Relaxed structures from a DFT study of Sc on Ga's site next to interstitial Be in GaN (P63mc)

They can include metastable forms, forms that only their symmetry keeps from distorting, and reference structures, such as a clean host or a free molecule. Many lattices were held, and may come from another functional. Learned potentials proposed many of the starting structures, and made any amorphous part.

A supercell with the defect (1 Be, 35 Ga, 36 N and 1 Sc atoms, charge +2), relaxed in r2SCAN:
73
Lattice="-7.9599 2.7574 5.1846 7.9599 -2.7574 5.1846 4.7759 8.2721 5.1846" pbc="T T T"
N 0.007 1.778 1.944
Ga -1.597 0.877 2.605
Ga 1.606 0.867 2.59
N 6.379 -1.842 4.543
N -1.592 0.918 4.55
N 1.584 0.903 4.532
N 3.162 3.695 4.523
N 4.76 0.913 4.578
N -3.175 3.681 4.575
N 0.001 3.659 4.595
Ga 6.37 1.839 5.066
Ga 4.775 -0.96 5.164
Ga -3.172 1.842 5.193
Ga 0.002 1.801 5.212
Ga 3.142 1.854 5.162
Ga -1.6 4.587 5.226
Ga 1.592 4.598 5.212
Ga 4.763 4.603 5.166
Ga 3.221 7.369 5.224
Be 8.033 2.79 6.869
N 4.792 -0.996 7.105
N -3.192 1.819 7.147
N 0 1.842 7.144
N 3.118 1.891 7.102
N 6.635 1.98 7.069
N 7.992 4.449 7.117
N -4.805 4.614 7.144
N 1.568 4.618 7.146
N 4.733 4.606 7.125
N 6.383 7.303 7.129
N -1.61 4.592 7.165
N 3.192 7.335 7.154
N -0.023 7.351 7.151
Sc 4.84 0.961 7.691
Ga 1.585 0.924 7.778
Ga -1.573 0.951 7.785
Ga -3.21 3.672 7.778
Ga -0.005 3.674 7.757
Ga 3.139 3.694 7.771
Ga -4.791 6.448 7.771
Ga -1.618 6.44 7.759
Ga 1.582 6.447 7.765
Ga 4.77 6.441 7.79
Ga 7.971 6.409 7.766
Ga 0.004 9.19 7.767
Ga 8.007 0.744 7.888
Ga 6.248 3.785 7.887
Ga 9.744 3.785 7.914
N 1.597 0.918 9.73
N 0.012 3.668 9.712
N 3.199 3.668 9.729
N 1.594 6.439 9.724
N 4.778 6.431 9.733
N 7.957 6.406 9.703
N -1.602 6.45 9.711
N -3.177 9.195 9.73
N 0.009 9.213 9.725
N 6.357 3.68 9.781
N 9.572 3.692 9.792
Ga 1.621 4.581 10.273
Ga -0.002 7.391 10.27
Ga 0.007 1.831 10.356
Ga 3.182 1.827 10.374
Ga 4.758 4.614 10.397
Ga 7.959 4.601 10.4
Ga 6.375 7.343 10.363
Ga 3.191 7.356 10.361
Ga -1.59 10.113 10.363
N 4.74 4.613 12.332
N 1.489 4.692 12.304
N 3.251 7.392 12.312
N 6.392 7.361 12.312
Ga 4.823 6.451 12.969

A supercell with the defect (1 Be, 35 Ga, 36 N and 1 Sc atoms, charge +2), relaxed in HSE06:
73
Lattice="-7.9599 2.7574 5.1846 7.9599 -2.7574 5.1846 4.7759 8.2721 5.1846" pbc="T T T"
N 0.006 1.782 1.947
Ga -1.596 0.875 2.604
Ga 1.604 0.869 2.591
N 6.38 -1.842 4.543
N 1.585 0.903 4.533
N 3.163 3.695 4.524
N -1.592 0.917 4.55
N 4.762 0.915 4.579
N -3.175 3.682 4.579
N 0.001 3.66 4.594
Ga 6.371 1.84 5.062
Ga 4.777 -0.96 5.164
Ga -3.173 1.841 5.192
Ga 0.002 1.802 5.211
Ga 3.142 1.854 5.162
Ga -1.6 4.588 5.226
Ga 1.593 4.599 5.21
Ga 4.764 4.604 5.167
Ga 3.221 7.369 5.223
Be 8.031 2.79 6.865
N 4.792 -0.997 7.106
N -3.192 1.818 7.147
N -0.001 1.841 7.144
N 3.118 1.891 7.104
N 6.632 1.979 7.072
N 7.991 4.447 7.118
N -4.805 4.614 7.146
N 1.569 4.618 7.146
N 4.737 4.605 7.128
N 6.383 7.304 7.13
N -0.022 7.35 7.15
N -1.609 4.592 7.166
N 3.193 7.335 7.153
Sc 4.836 0.958 7.693
Ga -1.573 0.949 7.785
Ga 1.583 0.924 7.777
Ga -3.209 3.672 7.776
Ga -0.004 3.673 7.756
Ga 3.139 3.694 7.77
Ga -4.785 6.445 7.773
Ga -1.616 6.441 7.757
Ga 1.583 6.447 7.762
Ga 4.77 6.441 7.789
Ga 7.97 6.415 7.767
Ga 0.004 9.189 7.765
Ga 8.007 0.748 7.888
Ga 6.251 3.785 7.887
Ga 9.741 3.784 7.914
N 1.597 0.918 9.731
N 0.012 3.669 9.711
N 3.197 3.67 9.73
N 1.594 6.438 9.723
N 4.778 6.431 9.734
N 7.958 6.406 9.704
N -1.601 6.45 9.711
N -3.177 9.195 9.731
N 0.009 9.21 9.726
N 6.356 3.681 9.779
N 9.572 3.692 9.79
Ga 1.62 4.582 10.269
Ga -0.001 7.389 10.266
Ga 0.007 1.831 10.357
Ga 3.181 1.828 10.374
Ga 4.758 4.614 10.397
Ga 7.96 4.601 10.398
Ga 6.374 7.344 10.364
Ga 3.191 7.355 10.362
Ga -1.589 10.112 10.362
N 4.741 4.613 12.332
N 1.487 4.692 12.305
N 3.247 7.39 12.315
N 6.391 7.36 12.314
Ga 4.821 6.451 12.968

A supercell with the defect (1 Be, 35 Ga, 36 N and 1 Sc atoms, charge +2), relaxed in PBEsol:
73
Lattice="-7.9599 2.7574 5.1846 7.9599 -2.7574 5.1846 4.7759 8.2721 5.1846" pbc="T T T"
N 0.007 1.778 1.945
Ga -1.596 0.878 2.606
Ga 1.606 0.869 2.592
N 6.378 -1.841 4.543
N 1.585 0.903 4.533
N 3.163 3.694 4.525
N -1.591 0.917 4.55
N 4.759 0.913 4.574
N -3.176 3.681 4.573
N 0.001 3.659 4.595
Ga 6.368 1.838 5.064
Ga 4.776 -0.959 5.166
Ga -3.173 1.841 5.192
Ga 0.002 1.801 5.213
Ga 3.143 1.853 5.164
Ga -1.6 4.587 5.224
Ga 1.593 4.597 5.211
Ga 4.763 4.603 5.168
Ga 3.221 7.369 5.224
Be 8.035 2.791 6.846
N 4.792 -0.994 7.107
N -3.191 1.819 7.145
N 0 1.84 7.144
N 3.119 1.89 7.104
N 6.629 1.976 7.069
N 7.99 4.456 7.118
N -4.804 4.614 7.144
N 1.569 4.618 7.146
N 4.734 4.607 7.126
N 6.383 7.305 7.13
N -0.023 7.352 7.15
N -1.608 4.592 7.164
N 3.193 7.335 7.154
Sc 4.84 0.962 7.693
Ga 1.585 0.923 7.779
Ga -1.574 0.95 7.786
Ga -3.209 3.672 7.775
Ga -0.004 3.673 7.756
Ga 3.141 3.693 7.771
Ga -4.787 6.446 7.773
Ga -1.617 6.44 7.758
Ga 1.583 6.448 7.763
Ga 4.771 6.441 7.791
Ga 7.97 6.413 7.767
Ga 0.004 9.191 7.767
Ga 8.006 0.747 7.888
Ga 6.249 3.782 7.887
Ga 9.741 3.784 7.916
N 1.596 0.918 9.73
N 0.011 3.667 9.711
N 3.199 3.669 9.729
N -1.603 6.45 9.711
N 1.594 6.439 9.724
N 4.778 6.431 9.734
N 7.957 6.408 9.704
N -3.177 9.195 9.731
N 0.008 9.212 9.725
N 6.357 3.681 9.781
N 9.571 3.691 9.793
Ga 1.621 4.58 10.271
Ga -0.003 7.391 10.269
Ga 0.006 1.83 10.358
Ga 3.182 1.827 10.374
Ga 4.758 4.614 10.398
Ga 7.959 4.602 10.399
Ga 6.374 7.343 10.365
Ga 3.191 7.355 10.363
Ga -1.59 10.112 10.364
N 4.742 4.613 12.332
N 1.494 4.688 12.305
N 3.249 7.391 12.313
N 6.391 7.361 12.313
Ga 4.821 6.45 12.97

A supercell with the defect (1 Be, 35 Ga, 36 N and 1 Sc atoms, charge +2), relaxed in RPBE:
73
Lattice="-7.9599 2.7574 5.1846 7.9599 -2.7574 5.1846 4.7759 8.2721 5.1846" pbc="T T T"
N 0.007 1.776 1.942
Ga -1.597 0.879 2.606
Ga 1.607 0.865 2.59
N 6.378 -1.841 4.543
N -1.592 0.918 4.55
N 1.585 0.903 4.532
N 3.161 3.694 4.523
N 4.757 0.912 4.577
N -3.175 3.681 4.567
N 0 3.66 4.598
Ga 6.367 1.838 5.065
Ga 4.775 -0.959 5.165
Ga -3.172 1.843 5.191
Ga 0.003 1.8 5.213
Ga 3.142 1.854 5.164
Ga -1.601 4.586 5.225
Ga 1.592 4.597 5.212
Ga 4.762 4.603 5.166
Ga 3.221 7.37 5.225
Be 8.034 2.79 6.847
N 4.793 -0.989 7.107
N -3.192 1.819 7.145
N 0.002 1.841 7.145
N 3.125 1.888 7.105
N 6.63 1.976 7.07
N 7.992 4.453 7.118
N -4.806 4.614 7.143
N 1.568 4.619 7.147
N 4.733 4.606 7.124
N 6.383 7.301 7.128
N -1.611 4.591 7.166
N 3.192 7.335 7.156
N -0.024 7.353 7.152
Sc 4.845 0.964 7.691
Ga 1.588 0.923 7.779
Ga -1.573 0.952 7.786
Ga -3.212 3.672 7.777
Ga -0.005 3.673 7.757
Ga 3.14 3.692 7.772
Ga -4.792 6.447 7.77
Ga -1.619 6.441 7.758
Ga 1.581 6.448 7.765
Ga 4.771 6.441 7.791
Ga 7.972 6.407 7.764
Ga 0.006 9.193 7.768
Ga 8.007 0.743 7.89
Ga 6.248 3.784 7.889
Ga 9.745 3.786 7.917
N 1.597 0.918 9.73
N 0.011 3.667 9.712
N 3.201 3.667 9.729
N 1.594 6.439 9.725
N 4.778 6.431 9.734
N 7.957 6.406 9.702
N -1.604 6.451 9.712
N -3.178 9.195 9.73
N 0.009 9.215 9.726
N 6.357 3.679 9.784
N 9.571 3.691 9.796
Ga 1.622 4.579 10.272
Ga -0.003 7.392 10.27
Ga 0.006 1.831 10.357
Ga 3.183 1.826 10.373
Ga 4.758 4.614 10.399
Ga 7.959 4.602 10.4
Ga 6.375 7.343 10.363
Ga 3.19 7.355 10.361
Ga -1.591 10.113 10.363
N 4.739 4.614 12.333
N 1.493 4.69 12.305
N 3.252 7.393 12.311
N 6.393 7.362 12.312
Ga 4.823 6.452 12.969
